At the r2SCAN level, the 36 Ga atoms in amorphous gallium zinc oxide with an atomic Ga:Zn ratio of 1:1 (quenched structure 5, no defects) (remark: not checked against measurements; a learned potential made the glass) shows a std dev of initial-state ΔBE(Ga 1s) over atomic sites of 0.25 eV, a most negative Ga 1s core-level binding-energy shift from the average (initial-state approximation) of -0.45 eV and a maximum initial-state Ga 1s binding-energy shift relative to the mean over these atoms of 0.43 eV.